The etch step (*O)SiF3 + ClF3(g) → *OClF2 + SiF4(g) (ClF3 breaking the last Si-O back bond; once the site has reacted with 1 HF) on F-terminated α-quartz SiO2(0001) (9.7 F/nm²) (A_cell = 1.44 nm²) was studied in r2SCAN+rVV10 (remark: one edge is a state of the slab's back), where its calculated E_gap (thin slab, incl. surface states, before reaction) equals 6.56 eV and its calculated thin-slab band gap including surface states after the reaction step and removal of any gaseous product equals 3.46 eV.